AM05 gives Mg5Zr3 (I4/mmm) an electronic density of states near the Fermi level (within about 0.2 eV) of 1.086 states/eV per atom.
DFT (r2SCAN) gives CuNiRhSc (F-43m) (remark: doubtful: the average over energy may be far from the value at the Fermi level itself, and can even change the other way) an electronic density of states near the Fermi level (within about 0.2 eV) of 0.567 states/eV per atom.
LAK gives MoV3 (Fm-3m) an electronic density of states near the Fermi level (within about 0.2 eV) of 1.450 states/eV per atom and an avg. Fermi velocity vF of 4.077 10⁵ m/s.
DFT (r2SCAN) predicts that LaPtSi2 (R-3m) has an electronic density of states near the Fermi level (within about 0.2 eV) of 0.338 states/eV per atom, an avg. Fermi velocity vF of 5.818 10⁵ m/s, an intraband plasma frequency ωp (isotropic average) of 4.128 eV, a bare in-plane plasma frequency ωp,ab of 4.183 eV, a free-carrier plasma energy in the c direction of 4.017 eV and a bulk resistivity × MFP, directional mean of 18.45 10⁻¹⁶ Ω m².
r2SCAN+SOC predicts that O2Ru2S4Sr (C2) ((001) biaxial strain, ε = +2%) has an electronic density of states near the Fermi level (within about 0.2 eV) of 0.447 states/eV per atom, an elastic strain energy of 7.885 meV per atom and a mean in-plane stress (negative in compression) of 3.318 GPa.
DFT (PBEsol) predicts that Ge3Ti2Zn (Amm2) ((100) biaxial strain, ε = +2%) has an electronic density of states near the Fermi level (within about 0.2 eV) of 0.504 states/eV per atom, an elastic strain energy of 7.370 meV per atom and a mean in-plane stress (negative in compression) of 3.680 GPa.
hybrid DFT (HSE06) gives Cu2Ni (I4/mmm) (same cell size and shape as NiAu2) an electronic density of states near the Fermi level (within about 0.2 eV) of 0.383 states/eV per atom and an avg. Fermi velocity vF of 6.570 10⁵ m/s.
DFT (r2SCAN) gives Ag3TiRh4 (P4/mmm) an electronic density of states near the Fermi level (within about 0.2 eV) of 1.226 states/eV per atom.
vdW-DF3-opt1 gives Al2Ru3W (P4/mmm) ((100) biaxial strain, ε = -2%) an electronic density of states near the Fermi level (within about 0.2 eV) of 0.486 states/eV per atom.
HISS+SOC gives Ca2Ni (I4/mcm) an electronic density of states near the Fermi level (within about 0.2 eV) of 0.438 states/eV per atom.
HISS+SOC gives NiAl7 (C2/m) an electronic density of states near the Fermi level (within about 0.2 eV) of 0.277 states/eV per atom.
DFT (PBEsol) gives Ba2O6ScTi (Fm-3m) (same cell size and shape as Ba2ScSnO6) an electronic density of states near the Fermi level (within about 0.2 eV) of 0.683 states/eV per atom.
MS1 gives Cu4PdSn (F-43m) an electronic density of states near the Fermi level (within about 0.2 eV) of 0.482 states/eV per atom.
DFT (PBEsol) gives γ-CuTi (P4/nmm) ((100) biaxial strain, ε∥ = +2.4%, ε⊥ = 0) an electronic density of states near the Fermi level (within about 0.2 eV) of 0.635 states/eV per atom, an avg. Fermi velocity vF of 3.782 10⁵ m/s, an elastic strain energy of 15.27 meV per atom and a mean in-plane stress (negative in compression) of 6.896 GPa.
hybrid DFT (HSE06) predicts that Mo6Ta (R-3m) ((0001) biaxial strain, ε = +1%) has an electronic density of states near the Fermi level (within about 0.2 eV) of 0.342 states/eV per atom, an elastic strain energy of 4.329 meV per atom and a mean in-plane stress (negative in compression) of 4.344 GPa.
rev-vdW-DF2 predicts that Al4IrRh2 (Cmmm) has an electronic density of states near the Fermi level (within about 0.2 eV) of 0.383 states/eV per atom.
DFT (r2SCAN) predicts that CoCu2Sn2 (P-6m2) has an electronic density of states near the Fermi level (within about 0.2 eV) of 0.356 states/eV per atom.
WC predicts that NbO (niobium(II) oxide) (Pm-3m) (uniaxial strain ε = -0.5% along [111]) has an electronic density of states near the Fermi level (within about 0.2 eV) of 0.376 states/eV per atom, an elastic strain energy of 0.310 meV per atom and a uniaxial stress (tension positive) of -1.532 GPa.
HISS predicts that AuSTe2 (Cm) has an electronic density of states near the Fermi level (within about 0.2 eV) of 0.166 states/eV per atom and an avg. Fermi velocity vF of 9.334 10⁵ m/s.
SCAN gives ordered Ba0.5Ca0.5Cu2Si2 (Cmmm) an electronic density of states near the Fermi level (within about 0.2 eV) of 0.359 states/eV per atom.
DFT (PBEsol) predicts that Se3Ti2 (R-3c) ((0001) biaxial strain, ε = +1%) has an electronic density of states near the Fermi level (within about 0.2 eV) of 0.789 states/eV per atom, an elastic strain energy of 1.390 meV per atom and a mean in-plane stress (negative in compression) of 1.180 GPa.
optB88-vdW predicts that NSiTiW (Pmm2) has an electronic density of states near the Fermi level (within about 0.2 eV) of 0.367 states/eV per atom and an avg. Fermi velocity vF of 4.044 10⁵ m/s.
r2SCAN+rVV10 gives Ir2NiAu2 (R-3m) (on the lattice of Ir2Cu2Ni) an electronic density of states near the Fermi level (within about 0.2 eV) of 0.778 states/eV per atom.
hybrid DFT (HSE06) predicts that MgSn3S2Se2 (R-3m) has an electronic density of states near the Fermi level (within about 0.2 eV) of 0.021 states/eV per atom.
DFT (PBEsol) predicts that Zr3Ti3Si2P (P-62m) has an electronic density of states near the Fermi level (within about 0.2 eV) of 0.373 states/eV per atom, a Hill-averaged shear modulus GH of 97.73 GPa, an E_VRH of 242.1 GPa, a stiffness matrix element C11 of 285.2 GPa, a stiffness matrix element C12 of 82.16 GPa and a stiffness matrix element C13 of 107.4 GPa.
hybrid DFT (HSE06) predicts that NbRh (P2/m) (at a pressure of 6 GPa) has an electronic density of states near the Fermi level (within about 0.2 eV) of 0.761 states/eV per atom.
DFT (LDA) predicts that BIn3N4 (P-43m) has an electronic density of states near the Fermi level (within about 0.2 eV) of 0.037 states/eV per atom.
r2SCAN+SOC predicts that VAl3 (vanadium trialuminide) (Pm-3m) (at a pressure of 12 GPa) has an electronic density of states near the Fermi level (within about 0.2 eV) of 0.575 states/eV per atom.
DFT (LDA) gives ordered Ba0.75Ca0.25 (P-6m2) an electronic density of states near the Fermi level (within about 0.2 eV) of 1.438 states/eV per atom.
HISS gives Al3Ga2Hf (P-4m2) an electronic density of states near the Fermi level (within about 0.2 eV) of 0.226 states/eV per atom.
r2SCAN+D3(BJ)-ATM predicts that Sc2Te (P6_3mc) has an electronic density of states near the Fermi level (within about 0.2 eV) of 1.305 states/eV per atom.
HISS predicts that CuIn2 (Fm-3m) has an electronic density of states near the Fermi level (within about 0.2 eV) of 0.277 states/eV per atom and an avg. Fermi velocity vF of 15.70 10⁵ m/s.